First-principles data

A Zn atom (bonded to 4 O; 3.18 Å from the defect) at interstitial H (charge -1; as a hydroxyl; nearest metals Zn at 2.5 Å, In at 2.6 Å, Zn at 2.6 Å, Zn at 2.9 Å and Zn at 3.0 Å) in amorphous oxide with a metal composition of In:Ga:Zn = 1:1:2 was studied in r2SCAN (remark: such values missed their lab check; a learned potential made the glass; it may ionize in a larger cell; metals trap two of the electrons, and in HSE06 such forms are almost never as stable as charge +1; includes a lasting rearrangement of the glass; the sign means little, as η is near 1), where its quadrupole coupling C_Q of ⁶⁷Zn equals -15.8 MHz and its field-gradient asymmetry η equals 0.98.
Within RPBE//rev-vdW-DF2, the elementary step (CH3)2NNH2* + * → N(CH3)2* + NH2* on Cu(111) (remark: the reactant is unbound in this method, so this means little) is found to have an activation barrier from the adsorbed reactant of 0.84 eV.
An O atom (bonded to 2 Ga and 2 Zn; 3.72 Å from the defect) at interstitial H (charge -1; as H on metal; nearest metals In at 1.9 Å, Ga at 2.0 Å, Zn at 2.6 Å, Ga at 3.1 Å and Zn at 3.4 Å) in InGaZnO4 (amorphous) was studied in HSE06 on r2SCAN geometries (remark: such values missed their lab check; a learned potential made the glass; usually not the lowest form at this charge), where its quadrupole coupling C_Q of ¹⁷O equals -2.88 MHz.
InGaZnO4 in the R3m structure with 11.1% Be occupancy of the Zn positions (dopant density 1.4×10²¹ cm⁻³) (crystal with Ga and Zn in separate layers, periodic array of neutral dopants, at the undoped r2SCAN lattice, no spin-orbit coupling) was studied in r2SCAN (remark: not checked against measurements), where its number of free carriers per dopant in the host's bands equals 0.00.
Within PBEsol + Landauer transport, the hcp Ru(0001) / hcp Ru(0001) interface with 12.3 C atoms per nm² inserted (listed from the bottom up, close-packed rows parallel) (remark: the same calculation in r2SCAN missed its lab check on sharp joins of pure metals; an idealized interface) is found to have a specific resistance of 0.538 fΩ m², a mean electron reflection probability of 47.6 % and a Landauer conductance per area of 0.8853 ×10¹⁵ S/m².
a 6-atom Mo cluster on β-Si3N4(10-10) with 4.5 NH2 and 4.5 NH per nm² (lowest form found, unreacted with the surface) was studied in r2SCAN+rVV10 (remark: this method missed its lab check; may include a change of the surface itself), where its energy per atom relative to the bulk metal equals 2.62 eV and its binding energy per atom against free atoms (positive if bound) equals 3.36 eV.
*H2O + *Cl → *HCl + *OH on Mo(321) was studied in optB88-vdW//rev-vdW-DF2 (remark: not checked against measurements), where its reaction energy (each species adsorbed separately) equals 1.05 eV.
Ru(CO)4 + CH3OH → RuH(CH3O)(CO)4 (gas phase, oxidative addition) was studied in PBE0-D3(BJ)//ωB97X-D3(BJ) (remark: the same calculation in ωB97M-V missed its lab check on activation energies), where its activation enthalpy at 298 K (from separated reactants, singlet path) equals 72.9 kJ/mol.
Within ωB97M-V/SMD//B3LYP-D4 with no outer waters, the aqueous conversion of [Sn(C2O4)(H2O)2] (distorted seesaw, singlet, ligand bound by 2 carboxyl O) to [Sn(C2O4)(H2O)3] (square pyramidal, singlet, ligand bound by 2 carboxyl O) (balanced by liquid water; ligand, in any protonation state: oxalate) (remark: not checked against measurements) is found to have a standard Gibbs energy change at 25 °C of 7.3 kJ/mol.
one magnesium atom incorporated on the silicon sublattice of CoSi at 3.0 Å below the Co/Si-terminated (100) face was studied in rev-vdW-DF2 (remark: this method missed its lab check on pure metals; the clean slab may be magnetic), where its substitution energy (Mg taken from solid Mg, Si returned to solid Si) equals 1.34 eV.
the gas-phase dissociative ionization e⁻ + CH3C≡CH → CH2C≡CH⁺ + H + 2 e⁻ (parent molecule: propyne) was studied in ωB97M-V//ωB97X-D3(BJ), where its thermochemical threshold energy at 0 K equals 12.46 eV.
an unsupported 4-cation-layer (101) slab cleaved from ferroelectric o-HfO2 (Pca21) (polar axis c, bare) was studied in one-shot HSE06 on r2SCAN+rVV10 orbitals and geometries (remark: not checked against measurements), where its energy of the crystal that it was cut from relative to the bulk monoclinic (P21/c) phase equals 71.9 meV per cation.
An O atom (bonded to 1 In and 3 Zn; 3.02 Å from the defect) at an O vacancy (charge 0; the missing O was bonded to 3 In and 1 Zn; nearest metals Zn at 1.8 Å, In at 2.0 Å, In at 2.5 Å, In at 2.7 Å and Zn at 2.8 Å) in amorphous In-Zn oxide (In:Zn = 1:1) was studied in HSE06 on r2SCAN geometries (remark: such values missed their lab check; a learned potential made the glass), where its quadrupole coupling C_Q of ¹⁷O equals 4.19 MHz.
An In atom (bonded to 6 O at 2.14 to 2.25 Å) in amorphous indium gallium oxide with an atomic In:Ga ratio of 3:1 (defect-free, quenched sample 1) was studied in HSE06 on r2SCAN geometries (remark: such values missed their lab check, which had only other elements; a learned potential made the glass), where its quadrupole coupling C_Q of ¹¹⁵In equals 177 MHz.
Within harmonic transition-state theory on RPBE//rev-vdW-DF2, the surface step cyclo[CH(SiCl3)CHCHCHCH]* → cyclo[CH(SiCl2)CHCHCHCH]* + Cl* on the Ni-terminated δ-Ni2Si(100) surface, axes b < a < c (remark: the barrier may be too low, as DFT didn't follow the whole path) is found to have a log10 of the forward rate constant in s⁻¹ (200 °C) of -5.5, a log10 of the forward rate constant in s⁻¹ (300 °C) of -2.3, a log10 of the forward rate constant in s⁻¹ (400 °C) of 0.0, a log10 of the backward rate constant in s⁻¹ (300 °C, per site at unit coverages) of -7.6 and a log10 of the reaction probability per collision from the gas (300 °C) of -14.4.
an isolated Cu atom on suspended defect-free single-layer 2H-WSe2, strained 2% biaxially in tension was studied in r2SCAN+rVV10 (remark: this method missed its lab check), where its binding energy (at its deepest site, against the free atom, positive if bound) equals 1.37 eV, its energy relative to the free atom (at the transition state for passing through) equals 0.09 eV, its energy relative to bulk Cu (at its deepest site) equals 2.77 eV and its energy relative to bulk Cu (at the transition state for passing through) equals 4.23 eV.